{"formula": "PtV8", "sg": "I4/mmm, no. 139", "case": "(1 0 1) facet, 11.4 Å slab", "xc": "DFT-PBEsol", "work function [eV]": 3.83}
{"formula": "AgIrMoW", "case": "thin film exposing the (001) face, film thickness ~10 Å, plane indexed on the ordered lattice, Ru replacing the outermost Mo atoms", "xc": "DFT-HSE06", "work function [eV]": 4.48}
{"formula": "NbZrHfS6", "sg": "P312, no. 149", "case": "2D sheet, number of layers: 1", "xc": "vdW-DF-cx", "work function [eV]": 5.52}
{"formula": "C14 Laves phase Tc2Sc", "case": "(10-10) facet, 9.0 Å slab", "xc": "DFT (LDA)", "work function [eV]": 3.38}
{"formula": "RhAgTe4", "sg": "P2/m", "case": "(100) surface, 20.5 Å film", "xc": "DFT-HSE06", "remark": "doubtful", "work function [eV]": 5.25}
{"formula": "GaNi7P2", "sg": "I4/mmm, no. 139", "case": "(1 0 0) facet, 7.2 Å slab", "xc": "optPBE-vdW", "work function [eV]": 4.85}
{"formula": "Nb3MoRu2", "sg": "P4/mmm", "case": "(110) surface, 6.7 Å film", "xc": "DFT-PBEsol", "work function [eV]": 4.60}
{"formula": "Cu2CeSi2", "case": "thin film exposing the (100) face, t ≈ 8 Å, outermost Ce atoms replaced with La", "xc": "DFT-PBEsol", "work function [eV]": 3.83}
{"formula": "Ga4Rh5Ti", "sg": "P4/mmm, no. 123", "case": "(1 1 0) facet, 6.2 Å slab", "xc": "r2SCAN+SOC", "work function [eV]": 4.70}
{"formula": "AgF2 (silver difluoride)", "sg": "Pbcn, no. 60", "case": "(0 1 0) facet, 15.9 Å slab", "xc": "DFT-PBEsol", "remark": "doubtful", "work function [eV]": 7.21}
{"formula": "In5Sr", "sg": "Cmmm, no. 65", "case": "(1 0 0) facet, 4.7 Å slab", "xc": "DFT-r2SCAN", "remark": "doubtful", "work function [eV]": 3.67}
{"formula": "Fe3RuTi4", "sg": "P4/mmm, no. 123", "case": "(1 1 0) facet, 4.2 Å slab", "xc": "DFT-PBEsol", "work function [eV]": 4.38}